DFT results

LiCaN (space group Pnma, #62); DFT-r2SCAN; shear modulus: 43 GPa; Young's modulus (Y): 109 GPa
BaCo2Ge2 (space group I4/mmm), (103) surface, no spin; DFT-PBEsol; specific surface energy: 1.11 J/m^2